Within GGA-PBEsol, Ca5 S4 Se1 in C2/m is found to have a lowest optical phonon at the zone centre (negative if imaginary) of 103.2 cm⁻¹.

Within PET-OMat-S (machine-learned potential), Sc2V3Cu in R-3m is found to have a lowest optical phonon at the zone centre (negative if imaginary) of 64.13 cm⁻¹.

C<sub>16</sub>H<sub>6</sub>N<sub>4</sub>O<sub>4</sub> in P2<sub>1</sub> was studied in PET-OMAD-S+D3(BJ) (machine-learned potential), where its lowest optical phonon at the zone centre (negative if imaginary) equals 23.69 cm⁻¹.

Within PET-OMat-S (machine-learned potential), Y2SnC in P63/mmc is found to have a lowest optical phonon at the zone centre (negative if imaginary) of 43.92 cm⁻¹.

MgSb2O6 in C2/m was studied in GGA-PBEsol, where its lowest optical phonon at the zone centre (negative if imaginary) equals -44.80 cm⁻¹, its onset of strong absorption (10 per μm) equals 3.242 eV, its reflectance at 589 nm equals 14.92 %, its refractive index at 589 nm equals 2.253, its extinction coefficient at 589 nm equals 0.103 and its refractive index at 193 nm equals 2.225. In the lab, MgSb2O6 (bystromite, P42/mnm) shows a refractive index of 1.885 (at 589 nm).

Within r²SCAN, Mn3 Os1 Si4 Y2 in P-4m2 is found to have a lowest optical phonon at the zone centre (negative if imaginary) of 106.2 cm⁻¹.

Within PET-MAD-S 1.6 (machine-learned potential), Br2 Cl4 Cs2 Te1 in I4/mmm is found to have a lowest optical phonon at the zone centre (negative if imaginary) of 30.19 cm⁻¹.

C<sub>12</sub>H<sub>4</sub>N<sub>4</sub>S<sub>3</sub> in Pna2<sub>1</sub> was studied in rVV10 (remark: doubtful: the cell isn't fully relaxed), where its lowest optical phonon at the zone centre (negative if imaginary) equals 23.59 cm⁻¹.

Within PET-MAD-S 1.6 (machine-learned potential), Ag3 Hf1 K1 Te4 in P-43m is found to have a lowest optical phonon at the zone centre (negative if imaginary) of 27.54 cm⁻¹.

Li1 Na2 P1 Se4 in I-4 was studied in PET-OMat-S (machine-learned potential), where its lowest optical phonon at the zone centre (negative if imaginary) equals 39.97 cm⁻¹.

Within SevenNet-0+D3(BJ) (machine-learned potential), Cd4ZnHgS6 in P1 is found to have a lowest optical phonon at the zone centre (negative if imaginary) of 37.76 cm⁻¹.

Within PET-MAD-S 1.6 (machine-learned potential), Au4 Pd2 Ti1 in C2/m is found to have a lowest optical phonon at the zone centre (negative if imaginary) of 72.02 cm⁻¹.